| crystal | space group | case | theory | remark | energy of formation [eV] |
|---|---|---|---|---|---|
| hexagonal AgHf<sub>5</sub>Sn<sub>3</sub> | P6<sub>3</sub>/mcm, no. 193 | point defect Hf<sub>Sn</sub><sup>0</sup>, 36-atom cell, from the pure elements | PBEsol | - | 1.81 |
| hexagonal GeHfIr | P6<sub>3</sub>mc, no. 186 | point defect Hf<sub>Ge</sub><sup>0</sup>, 36-atom cell, from the pure elements | BEEF-vdW | doubtful: it includes the strain energy of another functional's geometry | 0.83 |
| tetragonal CHf<sub>4</sub>N<sub>3</sub> | P4/mmm, no. 123 | point defect Vac<sub>C</sub><sup>0</sup>, 32-atom cell, from the pure elements | PBEsol | - | 1.74 |
| trigonal ordered MoSe<sub>1.5</sub>Te<sub>0.5</sub> | P3m1, no. 156 | point defect Vac<sub>Se</sub><sup>0</sup> (site 1 of 3), 24-atom cell, from the pure elements | r2SCAN+rVV10 | - | 3.44 |
| I<sub>2</sub>OTa | - | point defect Vac<sub>I</sub><sup>0</sup> (site 1 of 2) in a sheet, 32-atom cell, from the pure elements | MACE-MPA-0 (machine-learned potential) | - | 1.59 |
| ZnAl4O7 | C2/c | neutral Zn-on-Al antisite (site 2 of 2), 48-atom cell, from the pure elements | HSE06 | - | 6.77 |
| monoclinic Co<sub>2</sub>NbTe<sub>3</sub> | P2<sub>1</sub>/m, no. 11 | point defect Vac<sub>Te</sub><sup>0</sup> (next to 3 Co and 2 Nb), 24-atom cell, from the pure elements | HSE06 | doubtful: it includes the strain energy of another functional's geometry | 1.87 |
| trigonal ordered In<sub>0.5</sub>Al<sub>0.5</sub>N | P3m1, no. 156 | point defect Al<sub>In</sub><sup>0</sup>, 36-atom cell, from the pure elements | MS0 | - | -3.61 |
| trigonal ordered ZnSe<sub>0.25</sub>Te<sub>0.75</sub> | P3m1, no. 156 | point defect Zn<sub>i</sub><sup>0</sup>, 32-atom cell, from the pure elements | HSE06 | doubtful: it includes the strain energy of another functional's geometry | 2.23 |
| monoclinic ordered W<sub>0.75</sub>Mo<sub>0.25</sub>O<sub>2</sub> | Cm, no. 8 | point defect Vac<sub>W</sub><sup>0</sup> (site 3 of 3), 36-atom cell, from the pure elements | PBEsol | - | 0.61 |
| rhombohedral Co<sub>3</sub>CrMg<sub>2</sub>S<sub>8</sub> | R-3m, no. 166 | point defect Vac<sub>Mg</sub><sup>0</sup>, 28-atom cell, from the pure elements | HSE06 | not the ground state; doubtful: it includes the strain energy of another functional's geometry | 5.16 |
| tetragonal NNi<sub>2</sub>Si<sub>2</sub>Sr | I4/mmm, no. 139 | point defect Si<sub>Ni</sub><sup>0</sup>, 30-atom cell, from the pure elements | LDA | doubtful: it includes the strain energy of another functional's geometry | 1.05 |